DFT results

Within ωB97X-D3(BJ), gaseous SeH(NHMe) (name: hydrido(methylamido)selenium) is found to have a Se-H distance (center to ligand) of 1.480 Å, a Se-N distance of 1.834 Å and a H-Se-N angle of 99 degrees.

gaseous SeH⁻ (singlet, anion of: selenium monohydride) was studied in ωB97X-D3(BJ), where its Se-H distance equals 1.470 Å.

Within ωB97X-D3(BJ), gaseous SeH(SMe) (name: hydrido(methanethiolato)selenium) is found to have a Se-H distance (center to ligand) of 1.469 Å, a Se-S distance of 2.172 Å and a H-Se-S angle of 97 degrees.

gaseous SeH(OMe) was studied in PBE0-D3(BJ), where its Se-H distance (centre to ligand) equals 1.477 Å, its Se-O distance (centre to ligand) equals 1.793 Å, its intrinsic atomic orbital charge on the central Se equals 0.27 e and its Bader charge on the central Se equals 0.59 e.

Within PBE0-D3(BJ), gaseous SeHI is found to have a Se-H distance (centre to ligand) of 1.468 Å, a Se-I distance (centre to ligand) of 2.505 Å, an intrinsic atomic orbital charge on the central Se of -0.08 e and a Bader charge on the central Se of 0.11 e.

Within ωB97X-D3(BJ), gaseous SeH(OiPr)⁻ (doublet, anion of: hydrido(isopropoxo)selenium) is found to have a Se-H distance (center to ligand) of 1.465 Å, a Se-O distance of 2.426 Å and a H-Se-O angle of 81 degrees.